Computed values

* LaPdGeO (space group P4/nmm, tetragonal): DFT (PBEsol) density of states within about 0.2 eV of the Fermi level 0.306 states/eV per atom
* Sn2GeSi (space group Cm, monoclinic): HSE06 hybrid DFT calculated band gap 0.0 eV
* BaAuSi3 (space group I4mm): WC formation energy -0.4 eV/atom
* L12 ZrPt3 (space group Pm-3m), +1.5% biaxial strain in the (001) plane: EAM (force field) lowest optical phonon at the zone centre (negative if imaginary) 61.63 cm⁻¹
* Zn2TiGeO6 (space group R3, rhombohedral): BEEF-vdW formation energy -2.0 eV/atom
* TiPtAuZn (space group I-4m2): DFT (PBEsol) lowest optical phonon at the zone centre (negative if imaginary) 68.27 cm⁻¹
* magnesium arsenide (MgAs2) (space group I4122, tetragonal): DSH calculated smallest direct gap 1.542 eV
* MgHgTe2 (space group P-4m2), +1% biaxial strain in the (001) plane: DFT (PBEsol) volume 34 Å³/atom
* lithium indium gallium telluride (Li2InGaTe4) (space group I-42m, tetragonal): OFR2 (remark: doubtful) mean electron effective mass 0.15 m_e
* B2PAs (space group Pmc21, orthorhombic), -1.2% biaxial strain in the (001) plane: GFN1-xTB (tight binding) (remark: without LO-TO splitting) highest zone-center phonon frequency 775 cm-1
* GaAl4Sb2N3 (space group C2, monoclinic): PET-OMAD-S (machine-learned potential) volume 16 Å³/atom
* ZnGeO3 ilmenite, -2.4% biaxial strain in the (0001) plane: r2SCAN meta-GGA static dielectric constant 13
* Ga2AsBi (space group I-42d, tetragonal): DFT (PBEsol) shear modulus (Hill average) 29.83 GPa, Young's modulus (Hill average) 75.38 GPa, elastic constant C11 81.48 GPa, elastic constant C12 38.38 GPa, elastic constant C13 39.75 GPa, elastic constant C33 79.81 GPa
* rubidium barium antimonide (RbBaSb) (space group F-43m, cubic): DFT (PBEsol) mean electron effective mass 0.22 m_e
* cadmium zirconium oxide (Cd6ZrO8) (space group Fm-3m, cubic): r2SCAN+D3(BJ) (remark: without LO-TO splitting) highest zone-center phonon frequency 592 cm-1
* Cu3VS3Se (space group R3m, rhombohedral): r2SCAN meta-GGA lattice constant a 7.748 Å, lattice constant c 9.222 Å, density 4.330 g/cm³, mean distance to the nearest neighbour 2.248 Å
* intermetallic Cu8Ga (space group I4/mmm, tetragonal): PBEsol+SOC calculated band gap 0.0 eV
* Ga4AlN4P (space group R3m, rhombohedral): r2SCAN meta-GGA (remark: without LO-TO splitting) highest zone-center phonon frequency 674 cm-1
* half-Heusler ZrRhBi: TPSSh calculated band gap 1.4 eV
* LaScNi2Sn2 (space group P-3m1): PBEsol+DMFT largest lasting moment of a d shell in the paramagnet 0.050 μB, largest instantaneous moment of a d shell 0.989 μB, mass enhancement of the quasiparticles 1.193
* intermetallic YAg2Al3 (space group P6/mmm, hexagonal): BLYP (remark: without LO-TO splitting) highest zone-center phonon frequency 384 cm-1
* SbGa4PAs4 (space group R3m, rhombohedral), at 2 GPa: PET-MAD-S 1.6 (machine-learned potential) volume 23 Å³/atom
* FeOsC8O8 (space group C2/m, monoclinic): DSH calculated band gap 4.7 eV
* scandium gallium nitride (ScGaN2) (space group R-3m, rhombohedral), +2% uniaxial strain along [0001], other dimensions held: r2SCAN meta-GGA energy relative to the unstrained cell 5.591 meV/atom, uniaxial stress, positive in tension 8.735 GPa